We ran PBEsol on monoclinic KNaLi₂Be₄Sb₂P₂ (#8) (remark: doubtful: the cell and its end members may not have kept one structure) and found that its ΔH_mix relative to KNaLi₂Be₄P₄ (C2/m) and KNaLi₂Be₄Sb₄ (C2/m) is 25.95 meV/atom.